Calculations on Ti on Hf's site in a stack of monoclinic HfO2(010) between TiN(001) electrodes with 3.7 more O per nm² (3.2 Å from the electrode's outer plane at interface 1, in the monoclinic HfO2, at a site bonded to 6 O, 9.4×10¹³ per cm²) with DFT (r2SCAN) (remark: one site in one model; only its sign was checked against measurements) yield a shift of the metal/oxide barrier for electrons (positive toward higher effective work function) of 0.02 eV.
Calculations on O on N's site in a stack of amorphous HfO2 between TaN(001) electrodes (4.5 Å inside the electrode from interface 1, at a site bonded to 6 Ta, 8.0×10¹³ per cm²) with DFT-PBEsol (remark: one site in one model; only its sign was checked against measurements) yield a shift of the metal/oxide barrier for electrons (positive toward higher effective work function) of 0.01 eV.
With DFT-PBEsol, we obtain for an O vacancy in a stack of amorphous HfO2 sandwiched between Ti3AlC(001) electrodes (1.8 Å from the electrode's outer plane at interface 1, at a site bonded to 1 Al + 2 Hf, 7.2×10¹³ per cm²) (remark: one site in one model; the oxide holds a little charge at the Fermi level; only its sign was checked against measurements) a shift of the metal/oxide barrier for electrons (positive toward higher effective work function) of -0.01 eV.
Calculations on substitutional La at the Hf site in amorphous HfO2 between two Pt(111) electrodes (2.6 Å from the electrode's outer plane at interface 1, at a site bonded to 6 O, 9.9×10¹³ per cm²) with hybrid DFT (HSE06) (remark: one site in one model; includes another atom's leaving its site; includes a wider rearrangement of the stack; another form of the defect shifts it differently; run without spin; only its sign was checked against measurements) yield a shift of the metal/oxide barrier for electrons (positive toward higher effective work function) of -0.01 eV.